When the reaction In-O + HBr → In-Br + H-O of one molecule with one In-O bond in In2O3 (amorphous) (at one 2.07 Å bond picked for a low transition state and for a low product, with the attacked In bonded to 5 O, and the leaving O to 3 In at angles of 93° and 115° to the bond, before the molecule comes) is calculated with r²SCAN+rVV10 (remark: a learned potential made the glass), the net atomic charge on the attacked In (Bader) is 1.88 e and the q_Bader(leaving O) is -1.25 e.